Calculated properties

## monoclinic C4H6Se4 [P21/c, no. 14]
vdW-DF2 results
volume: 14.6 Å³/atom

## trigonal Au2 In1 Ni2 Pd1 [P3m1, no. 156]
DFT (LDA) results
energy of formation: -0.05 eV/atom

## orthorhombic Ba1 O3 Sr2 [Immm, no. 71], ordered variant in Imm2
DFT-PBEsol results
calculated band gap: 2.36 eV

## trigonal F6 K1 Mn1 V1 [P312, no. 149], biaxially strained by -1% in the (0001) plane
DFT-HSE06 results
lattice constant a: 5.442 Å
lattice constant c: 5.699 Å
density: 2.942 g/cm³
mean distance to the nearest neighbour: 2.049 Å
shortest distance from F to its first shell of neighbours: 1.948 Å
longest distance from F to its first shell of neighbours: 2.126 Å

## VSnS2Se2 [P-3m1]
DFT-PBEsol results
remark: doubtful: it includes the strain energy of another functional's geometry
energy of formation: -0.53 eV/atom

## PtPdGeSi [Pm], +2% uniaxial strain along [001]
DFT-r2SCAN results
volume: 15.7 Å³/atom

## θ-alumina, uniaxial [100] strain of +2.4%
DFT-HSE06 results
calculated smallest direct gap: 6.765 eV
energy relative to the unstrained cell: 3.388 meV/atom
uniaxial stress, positive in tension: 5.049 GPa
lab value: unstrained Al2O3 (sapphire, R-3c): band gap 9.0 eV

## monoclinic Fe1 I4 Li1 [P2/m, no. 10], AFM, alternating (001) planes
MS1 results
remark: doubtful: a label or description may not fit the structure that was computed
largest spin moment on one atom: 3.784 μB

## YTiPt6 [P4/mmm]
PBEsol+DMFT results
largest lasting moment of a d shell in the paramagnet: 0.035 μB
largest instantaneous moment of a d shell: 1.558 μB
mass enhancement of the quasiparticles: 1.006

## orthorhombic Fe1 Ni1 Rh4 Zr2 [Cmmm, no. 65]
MACE-MPA-0 (machine-learned potential) results
remark: without LO-TO splitting
top optical phonon: 223 cm-1

## triclinic C28H14I2N4 [P-1, no. 2]
PET-MAD-S 1.6+D3(BJ) (machine-learned potential) results
remark: doubtful: it relaxed to a cell whose proportions differ from the given one's by over 8%
energy of formation: 0.07 eV/atom

## monoclinic Cu2 Ga3 Ni1 Sc2 Zr1 [Cm, no. 8]
DFT-HSE06 results
remark: doubtful: it includes the strain energy of another functional's geometry
energy of formation: -0.59 eV/atom

## hexagonal Ge2 Ru1 Tl3 Y3 [P-62m, no. 189]
DFT-r2SCAN results
density of states within about 0.2 eV of the Fermi level: 0.272 states/eV per atom

## trigonal Pt7 Ru2 [P-31m, no. 162]
HISS results
volume: 14.6 Å³/atom

## Mn3Ge [Pm-3m], spins up-up-down
DFT-PBEsol results
net moment: 0.34 μB/atom
lab value: Mn3Ge (D0_22, I4/mmm): saturation moment per atom 0.23 μB (298 K, composition Mn3.4Ge)

## monoclinic Cd3 Pb1 S2 Te2 [Pm, no. 6]
MACE-MPA-0 (machine-learned potential) results
remark: without LO-TO splitting
top optical phonon: 229 cm-1